DFT results

Within HISS, Ni6Ti7 [R-3m] ((0001)-plane biaxial strain: -0.75%) is found to have a density of states within about 0.4 eV of the Fermi level of 0.822 states/eV per atom.